Simulation summary

At the GFN1-xTB (tight binding) level, 3C-CSi (F-43m) shows an energy per atom referenced to the P3m1 structure of -489.7 meV per atom.
According to PBEsol, ordered Zr0.5Ti0.5N (R-3m) (remark: doubtful: it includes the strain energy of another functional's geometry) has an energy per atom referenced to the P3m1 structure of -1.69 meV per atom.
According to PBEsol, ordered Sn0.5Ge0.5 (F-43m) has an energy per atom referenced to the P3m1 structure of -51.93 meV per atom.
According to PET-OMat-S (machine-learned potential), NaSbTe2 (R-3m) has an energy per atom referenced to the P3m1 structure of -112.7 meV per atom.
At the MACE-MPA-0 (machine-learned potential) level, zinc-blende ZnS (F-43m) shows an energy per atom referenced to the P3m1 structure of -1.77 meV per atom.
According to LDA, ordered In0.5Al0.5N (Pna21) has an energy per atom referenced to the P3m1 structure of -117.7 meV per atom.
At the WC level, ordered Si0.5Ge0.5 (P63/mmc) (remark: doubtful: it includes the strain energy of another functional's geometry) shows an energy per atom referenced to the P3m1 structure of 274.1 meV per atom.
At the PBE level, ordered ZnS0.5Se0.5 (R3m) shows an energy per atom referenced to the P3m1 structure of -1.47 meV per atom.
At the GFN1-xTB (tight binding) level, SiSn (Fm-3m) shows an energy per atom referenced to the P3m1 structure of -141.2 meV per atom.
According to LDA, 2H-CuGaO2 (P63/mmc) (remark: doubtful: it includes the strain energy of another functional's geometry) has an energy per atom referenced to the P3m1 structure of -320.5 meV per atom.
At the RPBE level, NiRu (Pm-3m) (remark: doubtful: it includes the strain energy of another functional's geometry) shows an energy per atom referenced to the P3m1 structure of 133.0 meV per atom.
According to PET-MAD-S 1.6 (machine-learned potential), TiTa (Pm-3m) has an energy per atom referenced to the P3m1 structure of -42.50 meV per atom.